First-principles data

[PBEsol ΔSCF on HSE06 geometries] orthorhombic Hf0.5Zr0.5O2(100) on amorphous SiO2, Zr atom (bonded to 6 O at 2.01 to 2.29 Å; 2.2 Å from the defect's centre; 3.7 Å into the orthorhombic Hf0.5Zr0.5O2 from the interface) at an O vacancy (charge +1; spin moment 1 μB; 3.0 Å into the orthorhombic Hf0.5Zr0.5O2 from the interface) in a stack (remark: atoms' shifts narrowly missed their lab check; one small model of the interface; the alloy is an ordered stand-in): initial-state part of the Zr 3d shift (relative to the mean line inside the orthorhombic Hf0.5Zr0.5O2 without the defect) = -0.09 eV
[r2SCAN-D4//ωB97X-D3(BJ)] dissociative electron attachment to gas-phase CuI2 yielding CuI⁻ + I (remark: not checked against measurements; the double hybrid and the other functionals disagree): Eth (thermochemical, 0 K) = 0.77 eV
[rev-vdW-DF2] pristine Ru(0001) slab, band of the bend of CH bonded to two C and Ru (mixed with the C-C stretch of CH bonded to two C and Ru; the 2nd highest in wavenumber of 7 such; one mode per cell) at the reacting site after the step aniline → NHPh* + H* (aniline dissociates at a bond to H), 1.0 nm² cell (remark: such values missed their lab check in r2SCAN+rVV10; the product may have lower forms): harmonic frequency = 1341 cm⁻¹
[ωB97M-V//r2SCAN+rVV10] AlMe3 adsorbed on α-quartz SiO2(10-10) with 7.6 vicinal silanols per nm², coverage 0.76 per nm², intact (remark: the same calculation in r2SCAN+rVV10 missed its lab check): adsorption energy relative to ½ Al2Me6 = -0.63 eV
[RPBE ΔSCF on r2SCAN+rVV10 geometries] Mo(110) with half a monolayer of O adsorbed at three-fold hollows in a (2×1) pattern, surface Mo atom (bonded to 2 O and 9 Mo, and to N of the adsorbate; 1.1 Å below the adsorbate-free surface's top heavy atom) beside adsorbed atomic N, coverage 0.89 per nm²: Mo 3d5/2 BE (vs. EF, one-point calibration to experiment) = 228.27 eV, Mo 3d5/2 binding energy shift relative to the substrate peak = 0.37 eV
[ωB97M-V without VV10//ωB97X-D3(BJ)] gaseous NS, name: nitrogen monosulfide (remark: not checked against measurements): mean static electronic polarizability ⟨α⟩ = 3.84 Å^3
[r2SCAN] the (013) twin boundary in monoclinic HfO2 (remark: a lower structure may exist; may depend on the cell's size): largest interstitial void radius, measured to the nearest nucleus = 2.33 Å
[ωB97M-V//ωB97X-D3(BJ)] reaction AlHI2(g) → AlHI(g) + I(g) (remark: not checked against measurements): bond dissociation energy (BDE) at 0 K = 3.46 eV
[ωB97M-V/SMD//B3LYP-D4 with 12 explicit outer waters plus a DLPNO-CCSD(T) correction found without them] [Si(C2H4NO2)(OH)5]²⁻ + C2H5NO2 ⇌ [Si(C2H4NO2)2(OH)4]²⁻ + H2O in water, ligand, in any protonation state: glycinate (remark: not checked against measurements, and ωB97M-V/SMD's mean absolute error on binding constants is 1.8 log units): log K value for the reaction at 25 °C = -0.7
[LAK on r2SCAN geometries] InGaZnO4 (amorphous, quench rate = 270 K/ps), Ga atom (bonded to 4 O; 3.45 Å from the defect) at interstitial H (charge -1; as a hydroxyl; nearest metals Zn at 2.4 Å, Zn at 2.4 Å, In at 2.5 Å, Ga at 2.6 Å and In at 2.6 Å) (remark: such values missed their lab check; a learned potential made the glass; metals trap two of the electrons, and in HSE06 such forms are almost never as stable as charge +1): quadrupole interaction constant C_Q of the ⁷¹Ga nucleus = 12.9 MHz
[unimolecular rate theory on PBE0-D3(BJ)] gaseous SiF2I2, 10 Pa in 100 Pa of N2 (remark: the same calculation in ωB97M-V missed its lab check on main-group rates): log10 of the upper-bound overall first-order rate of one-step unimolecular decomposition in s⁻¹ at 100 °C = -25.8, log10 of the upper-bound overall first-order rate of one-step unimolecular decomposition in s⁻¹ at 200 °C = -17.4, log10 of the upper-bound overall first-order rate of one-step unimolecular decomposition in s⁻¹ at 300 °C = -12.0, log10 of the upper-bound overall first-order rate of one-step unimolecular decomposition in s⁻¹ at 400 °C = -8.3, temperature for an upper-limit total one-step unimolecular decomposition rate of 0.01 s⁻¹ = 705 °C
[DD-r2SCAN] corundum (alumina), carbon interstitial, net spin 1 μB at charge +1 and 0 μB at charge 0, in a metastable form at charge 0 (remark: one charge is never the lowest (negative U)): ΔQ (+1/0) = 5.23 amu^½ Å, largest atom displacement on changing charge state, +1/0 = 1.00 Å
[r2SCAN+rVV10] 5-atom Sb cluster on a free-standing MoS2 monolayer with 1/16 of the top-layer S atoms removed, lowest form found, unreacted with the surface (remark: this method missed its lab check; each separated part has a vacancy of its own): Eb/n relative to isolated adatoms (positive = attractive) = -0.60 eV, reaction energy for cluster(N) → cluster(N−1) + isolated adatom, all adsorbed = -0.48 eV, fragmentation energy into adsorbed clusters of 3 and 2 atoms = 1.11 eV
[RPBE on rescaled r2SCAN geometries] NbSi2 [P6222], free-standing 0.22 nm thick (0001) film, 1 atomic layer, 300 K, current along [10-10] (remark: not checked against measurements): conductance per unit width in the ballistic limit (Fermi energy shifted by -0.2 eV) = 4.73 G₀/nm, conductance per unit width in the ballistic limit (Fermi energy shifted by -0.1 eV) = 5.93 G₀/nm, conductance per unit width in the ballistic limit (Fermi energy shifted by +0.1 eV) = 4.81 G₀/nm, conductance per unit width in the ballistic limit (Fermi energy shifted by +0.2 eV) = 3.84 G₀/nm
[r2SCAN+rVV10] substrate-free Hf0.5Zr0.5O2 film with a thickness of 8 cation layers, cut parallel to the (011) plane of the polar Pca21 crystal, polar axis c, Hf and Zr in alternate planes, 1×2 cell, with 1 × (F⁻ added on the positive face and O replaced by F on the negative face) per 75 Å² cell (remark: not checked against measurements): cation-plane spacing d(1–2), numbered inwards from the face at the positive end of the polarisation = 1.300 Å, cation-plane spacing d(2–3), numbered inwards from the face at the positive end of the polarisation = 2.129 Å, cation-plane spacing d(3–4), numbered inwards from the face at the positive end of the polarisation = 1.628 Å, cation-plane spacing d(4–5), numbered inwards from the face at the positive end of the polarisation = 1.905 Å, cation-plane spacing d(5–6), numbered inwards from the face at the positive end of the polarisation = 1.734 Å, cation-plane spacing d(6–7), numbered inwards from the face at the positive end of the polarisation = 1.951 Å
[HISS] one added water molecule (whole or as two hydroxyls) in amorphous In-Ga-Zn oxide (In:Ga:Zn = 3:1:2) (remark: a learned potential made the glass; not checked against measurements, and a related check on crystals missed): standard deviation over sites beside voids of the energy as two hydroxyls less that as the whole molecule = 0.55 eV
[ωB97M-V/SMD//B3LYP-D4] the fourth intermediate in the aqueous cleavage of the Si-N bond of Si(NH2)3-NHSiH3 (a cluster model of silicon nitride) by water (helped by H3PO4), 3 further explicit waters, etchant at 1 mol/L, associative path; at this point: adduct: Wiberg bond index of the Si–N bond to the leaving group = 0.54, partial charge on the central Si from IAO population analysis = 1.75 e, q_IAO(leaving N) = -0.98 e, WBI of the newly formed Si–O bond = 0.79
[rev-vdW-DF2] BHN(CH3)2(ads) → BN(CH3)2(ads) + H(ads) on the W(110) surface (remark: this method missed its lab check): activation energy (Ea) relative to the adsorbed reactant state = 0.38 eV
[r2SCAN+rVV10] rutile TiO2/SiO2 (101) superlattice, 1 and 3 cation planes in turn, stress-free, space group P21, the ideal rutile cell's axes (remark: this method missed its lab check; functionals disagree on how polar it is; the cell is polar, so this may be a frozen ferroelectric's response; undoped rutile TiO2 comes out much too soft): soft-mode frequency along the a axis = 81 cm⁻¹, polar soft-mode frequency ωSM along b = 34 cm⁻¹, soft-mode wavenumber along c = 81 cm⁻¹, soft-mode fraction of the ionic dielectric tensor component ε_ion,aa = 0.80, relative contribution of the soft mode to the lattice dielectric constant along b = 0.97, proportion of the ionic dielectric response along c arising from the soft phonon = 0.36
[r2SCAN+rVV10] FE PbTiO3 (tetragonal, P4mm, (001) orientation) contacted on both sides by TiN(001) electrodes shorted together, 16 cation planes thick, ending in TiO2 below and PbO above, rock-salt TiN strained to fit the film, abrupt single-domain model, polarized toward the top interface, planes counted from the interface that the polarization points away from (remark: not checked against measurements; the electrode is strained by up to 8.1%): out-of-plane polar displacement of cations relative to anions in cation layer 13 = 0.29 Å, out-of-plane polar displacement of cations relative to anions in cation layer 14 = 0.35 Å, out-of-plane polar displacement of cations relative to anions in cation layer 15 = 0.26 Å, out-of-plane polar displacement of cations relative to anions in cation layer 16 = 0.19 Å
[PBEsol] SnNbS2 [P63/mmc, hexagonal], r2SCAN structure: vF (Fermi-surface average) = 8.71 ×10⁵ m/s
[optB88-vdW//rev-vdW-DF2] A15 trimolybdenum silicide [Pm-3n, cubic]: ΔfH at T = 298 K within the harmonic approximation = -0.249 eV per atom
[r2SCAN+rVV10] polar orthorhombic (Pca21) Hf0.5Zr0.5O2 with La on 6.25% of the cation sites and compensating vacancies on 1.56% of the O sites, (001) film at -2% biaxial strain, one quasi-random Hf15Zr15La2O63 cell: effective coordination number of lanthanum = 6.6, average length of bonds to La = 2.387 Å, effective coordination number of hafnium = 6.7, average length of bonds to Hf = 2.118 Å, effective coordination number of zirconium = 6.6, average length of bonds to Zr = 2.126 Å
[PBEsol] carbon [Fd-3m, cubic], aluminum interstitial, charge -1 (remark: from a small supercell, whose images affect the defect strongly): on-site force constant of Al along the softest direction = 24.7 eV/Å², on-site IFC of Al (intermediate axis) = 35.1 eV/Å², on-site IFC of Al (stiffest axis) = 40.5 eV/Å²